DFT results

Within LAK on r2SCAN geometries, an In atom (bonded to 5 O at 2.07 to 2.53 Å) in amorphous In-Ga oxide (In:Ga = 2:1) (defect-free, quenched sample 4) (remark: such values missed their lab check, which had only other elements; a learned potential made the glass) is found to have a ¹¹⁵In C_Q of 141 MHz.
Bi substituting for Au at the Σ7 (321)[-111] symmetric tilt grain boundary in fcc Au (one Bi atom per 0.32 nm² of boundary, pulled along its normal at 0 K with the lateral lattice held, 44-site bicrystal 5.1 Å across at its narrowest with boundaries 12 Å apart) was studied in DFT-r2SCAN (remark: not checked against measurements; the boundary with Bi rearranged before its highest stress), where its relative change in ideal tensile strength, (σ_max − σ_max(clean GB))/σ_max(clean GB) equals -33.6 %.
Within HSE06 on r2SCAN geometries, GaAlAs₂ (P-4m2) doped with selenium to 6.8×10²⁰ cm⁻³ (3.12% of the arsenic sites) (ordered alloy, periodic array of neutral dopants, at the undoped r2SCAN lattice, no spin-orbit coupling) (remark: this method missed its lab check) is found to have an absorption-edge blueshift of the pristine host in the rigid-band approximation (RBA) at equivalent electron doping of 0.358 eV, an optical mass for the same number of electrons added to the frozen bands of the undoped host of 0.325 m_0 and a bare plasma energy for the same number of electrons in the rigid bands of the undoped host of 1.70 eV.
A surface O atom (bonded to H and Zn, and to Ti of the adsorbate; accepting an H bond from O; 0.1 Å above the adsorbate-free surface's top heavy atom) beside the adsorbed product of the step O-H* + TiCl4 → O-TiCl3* + HCl on hydroxylated wurtzite ZnO(101̄0) bearing terminal OH, bridging OH and H₂O at 3.0, 3.0 and 3.0 per nm² respectively (coverage 0.75 per nm²) was studied in r2SCAN ΔSCF on r2SCAN+rVV10 geometries (remark: its lab check passed, but had no case like this; the product may have lower forms), where its O 1s BE (vs. E_vac of the adsorbate-free surface, one-point calibration to experiment) equals 536.39 eV, its EB(O 1s) − EB(substrate O 1s) equals 1.44 eV, its initial-state component of the O 1s binding energy shift with respect to the substrate line equals 0.27 eV and its O 1s final-state shift vs. the substrate line equals 1.17 eV.
Within HSE06 + one-dimensional multiphonon theory, the Ti-vacancy pair (Ti(Hf)–V(O)) in monoclinic HfO₂ (on the O site with 3 Hf neighbours at a mean 2.08 Å, net spin 2 μB at charge 0 and 1 μB at charge -1, in a metastable form at charge -1) (remark: such values missed their lab check badly, and real capture can be far faster) is found to have a direct multiphonon electron capture cross-section at 300 K, charge state 0 of 2.2e-16 cm², a direct multiphonon electron capture cross-section at 150 K, charge state 0 of 2.6e-16 cm², a direct multiphonon electron capture cross-section at 450 K, charge state 0 of 2e-16 cm², a nonradiative electron capture coefficient at 300 K, direct multiphonon emission, for a center initially in charge state 0 of 2e-09 cm³/s and an Ea of the electron capture cross section around 300 K, defect initially in charge state 0 of -0.01 eV.
Within PBEsol on HSE06 geometries, Sc at the Hf position in ordered Hf₀.₅Zr₀.₅O₂ (Pc) (polar orthorhombic phase, Hf and Zr in alternate (001) planes, charge +1, spin 1, about C1 symmetry, nucleus: O with 2 Zr at 2.06 to 2.14 Å and 1 Hf at 2.15 Å, 2.68 Å from the atom with the most spin) (remark: a lower, rearranged state exists) is found to have a Fermi contact hyperfine coupling a_iso of ¹⁷O of -2.19 MHz, a ¹⁷O dipolar hyperfine coupling T (A∥ = a_iso + 2T) of -6.80 MHz, a ¹⁷O quadrupole coupling constant of 0.86 MHz and a N↑ − N↓ in the atom's Voronoi cell of 0.088 electrons.
In on Si's site next to Se on Si's site in diamond cubic Si (Fd-3m) (charge 0, spin 1/2, about C3v symmetry, nucleus: Si with 4 Si at 2.35 to 2.36 Å, 5.82 Å from the atom with the most spin, mean of 3 alike) was studied in DFT-HSE06 (remark: probably depends on the cell's size; the isotropic part lacks core polarization), where its Si-29 contact hyperfine constant equals -16.8 MHz and its anisotropic ²⁹Si hyperfine constant b (A∥ = a + 2b) equals -0.28 MHz.
Within optB86b-vdW, a parallel bilayer of SnS2 on ZrS2 sliding from AbC AbC to AbC BcA stacking (sites lettered from the bottom, anions in capitals, strained to a common lattice) (remark: not checked against measurements; this method probably binds layers somewhat too strongly) is found to have an interlayer binding energy (AbC AbC stacking) of 21.16 meV/Å^2, a sliding barrier relative to AbC AbC stacking of 24.75 meV per unit cell, a sliding barrier normalized by interface area, out of AbC AbC stacking of 2.131 meV/Å^2 and a sliding barrier out of AbC BcA stacking of 6.49 meV per unit cell.